HISS gives RuNiPt4 in Amm2 a density of states within about 0.4 eV of the Fermi energy of 0.420 states/eV per atom, a spin polarization around the Fermi energy of -22.54 % and a maximum atom-resolved spin moment of 2.443 μ_B.
DFT-LDA gives NbTaS4 in P-3m1 (1/1 SL) a density of states within about 0.4 eV of the Fermi energy of 0.463 states/eV per atom.
r2SCAN50 predicts that Sr2SbBr in R-3m has a computed electronic band gap of 3.55 eV.
r2SCAN meta-GGA predicts that GaInPSb in P222_1 has a median photon energy of the optical transitions of 3.540 eV.
MACE-MPA-0 (machine-learned potential) predicts that PbAg2Se3 in Cmc2_1 has a Debye temperature from elastic wave velocities of 112.7 K.
AM05 predicts that GaAlCr4 in P4/nmm (2/2 SL) has a ΔEf of -0.10 eV per atom.
PBEsol+D3(BJ) predicts that wurtzite SiC has a bulk modulus K of 224 GPa. Measurements on SiC (phase not stated) find a bulk modulus of 214 GPa (ceramic, armour-grade tile, density 3.155 g/cm3, ultrasonic).
GGA-PBEsol predicts that GaRhMo3V3 in R3 (1/1 SL) has a ΔEf of -0.20 eV per atom.
rev-vdW-DF2 gives CVMo in P-3m1 (2 + 2 superlattice) a density of states within about 0.4 eV of the Fermi energy of 0.533 states/eV per atom.
r2SCAN meta-GGA predicts that GaAlTa2Nb2 in P-6m2 (1/1 SL) has a ΔEf of -0.22 eV per atom.
r2SCAN meta-GGA predicts that Mn2NbHf in P4/mmm has a ΔEf of -0.01 eV per atom.
r2SCAN+D3(BJ) gives a 2D form of Ni2AsSe2 (2L, parallel, top-layer Se over bottom-layer As) a density of states within about 0.2 eV of the Fermi energy of 0.469 states/eV per atom and an adhesion energy between the two layers of 0.517 J m⁻².